First-principles data

Task: estimate the r²SCAN+rVV10 result for I4/mcm Co2B (101) deposited on I4/mcm Ni2B (101).
Answer: work of interfacial separation 5.91 J m-2, minimum distance across the interface d_min 2.09 Å and work function difference (Co2B minus Ni2B) -0.458 eV

Q: What does r²SCAN+rVV10 with HSE06 band edges give for Pm-3n V3Sn(100) on R-3m MgCN2(01-12) (remark: this method failed a lab check: a barrier's change between two metals on one substrate)?
A: The electron barrier height is 1.75 eV and the hole barrier height is 3.27 eV.

Task: estimate the r²SCAN+rVV10 result for Pm-3m CsAu (110) deposited on P63/mmc MoSe2 (0001).
Answer: work of interfacial separation 0.368 J m-2, minimum distance across the interface d_min 3.43 Å and interface dipole (ID) -0.915 eV

Task: estimate the r²SCAN+rVV10 result for C2/m Pt3Si (110) deposited on I4/mcm TiSb2 (112).
Answer: work of interfacial separation 2.56 J m-2, minimum distance across the interface d_min 2.61 Å and work function difference (Pt3Si minus TiSb2) 0.979 eV

Task: estimate the a dielectric-dependent hybrid + SOC result for the CaTi0.25Hf0.75O3/NaNb0.25Ta0.75O3 heterojunction grown on SrTiO3(001) (remark: this method failed a lab check: barrier for electrons).
Answer: electron barrier from CaTi0.25Hf0.75O3 into NaNb0.25Ta0.75O3 -1.01 eV

Q: What does r2SCAN give for Sc3Hf on amorphous ZrO2 (remark: a learned potential made the glass)?
A: The electrode work function (WF) after interface cleavage is 3.14 eV and the work per unit area to separate the interface without relaxation is 4.53 J m-2.

Q: What does a dielectric-dependent hybrid + SOC give for the Pb0.5Ca0.5ZrO3/PbSnO3 heterojunction grown on Ba0.5Pb0.5HfO3(001)?
A: The hole barrier from Pb0.5Ca0.5ZrO3 into PbSnO3 is 0.441 eV, the theoretical Eg(Ca0.5Pb0.5ZrO3) is 4.36 eV and the theoretical Eg(PbSnO3) is 2.95 eV.

Task: estimate the r²SCAN+rVV10 result for Fm-3m Ag(100) on Pm-3m PrHg(100).
Answer: work of interfacial separation 2.07 J m-2, minimum distance across the interface d_min 2.86 Å and work function difference (Ag minus PrHg) 1.16 eV

Task: estimate the r²SCAN+rVV10 result for I-42d CuAlSe2 (110) deposited on I-42d CuGaS2 (110).
Answer: work of interfacial separation 1.31 J m-2, minimum distance across the interface d_min 2.23 Å and interface dipole (ID) -0.0248 eV

Q: What does r²SCAN+rVV10 with HSE06 band edges give for I4/mcm W2B (001) on Pnma SrSnO3 (010) (remark: this method failed a lab check: a barrier's change between two metals on one substrate)?
A: The electron barrier height is 0.188 eV and the hole barrier height is 3.39 eV.

Task: estimate the r²SCAN+rVV10 with HSE06 band edges result for a Pa-3 RuTe2 (100)/P42/mnm SnO2 (110) stack.
Answer: hole barrier from RuTe2 into SnO2 1.72 eV and electron barrier from SnO2 into RuTe2 -0.435 eV

Task: estimate the r2SCAN result for Cr3Si on In2AsP(110).
Answer: γ_int 1.97 J m-2

Task: estimate the r2SCAN result for a (100) slab of Mn4FeCo3 (space group Immm).
Answer: γ_surf 2.2 J m-2

Task: estimate the r²SCAN+rVV10 result for alpha-AlAsO4.
Answer: shear modulus 27 GPa and modulus of elasticity in tension 65 GPa

Task: estimate the r²SCAN+rVV10 with HSE06 band edges result for a Cmcm La3TaO7 (110)/R-3m Bi2GeTe4 (0001) stack.
Answer: hole barrier from La3TaO7 into Bi2GeTe4 -0.856 eV and electron barrier from Bi2GeTe4 into La3TaO7 3.73 eV

Q: What does r²SCAN+rVV10 with HSE06 band edges give for Fm-3m Au (100) on P42/m PdS (100), lattice match 2 (remark: this method failed a lab check: a barrier's change between two metals on one substrate)?
A: The electron barrier height is -0.146 eV and the hole barrier height is 1.03 eV.

Q: What does r²SCAN+rVV10 give for Fm-3m Ir(100) on P63/mmc RhTe(10-10)?
A: The work of interfacial separation is 2.88 J m-2, the minimum distance across the interface d_min is 2.46 Å and the work function difference (Ir minus RhTe) is 0.907 eV.

Q: What does r²SCAN+rVV10 with HSE06 band edges give for I-42d AgAlS2(101) on I4/mcm TlInSe2(211)?
A: The hole barrier from AgAlS2 into TlInSe2 is -0.871 eV and the electron barrier from TlInSe2 into AgAlS2 is 1.37 eV.

Q: What does r²SCAN+rVV10 give for Fm-3m TaN(100) on P6/mmm LaZn5(11-21)?
A: The work of interfacial separation is 1.91 J m-2, the minimum distance across the interface d_min is 2.21 Å and the work function difference (TaN minus LaZn5) is -0.753 eV.

Q: What does r²SCAN+rVV10 give for P63/mmc K3As (0001) deposited on Pn-3m Cu2O (111)?
A: The work of interfacial separation is 1.28 J m-2, the minimum distance across the interface d_min is 2.41 Å and the interface dipole (ID) is -3.11 eV.

Q: What does r²SCAN+rVV10 give for Im-3m Na(111) on P63/mmc La(0001)?
A: The work of interfacial separation is 0.812 J m-2, the minimum distance across the interface d_min is 3.67 Å and the work function difference (Na minus La) is -0.723 eV.

Q: What does r²SCAN+rVV10 give for P42/mnm RuO2 (100) deposited on P-4m2 Si3Ge (112) [diamond structure (110)] (remark: this method failed a lab check: work of separation)?
A: The work of interfacial separation is 2.96 J m-2.

Q: What does r²SCAN+rVV10 with HSE06 band edges give for a P42/nmc HfO2 (100)/Fd-3m Ca2Nb2O7 (110) stack, lattice match 2?
A: The hole barrier from HfO2 into Ca2Nb2O7 is -1.72 eV and the electron barrier from Ca2Nb2O7 into HfO2 is 1.66 eV.

Task: estimate the r²SCAN+rVV10 with HSE06 band edges result for a Fddd Ag2SO4 (111)/R-3m LaCuO2 (11-20) stack.
Answer: hole barrier from Ag2SO4 into LaCuO2 -0.792 eV and electron barrier from LaCuO2 into Ag2SO4 -1.45 eV